HSE06+D3(BJ) predicts that an O dangling bond (backed by two Al) near the interface of amorphous Al2O3 on monolayer MoS2 (1.2 Å into the amorphous Al2O3 from interface 1, Fermi level at the VBM of monolayer MoS2, against H2 molecules) (remark: one site in one model; includes a wider rearrangement of the stack; not checked against measurements) has a formation energy relative to the H-passivated site (q = 0) of 3.27 eV.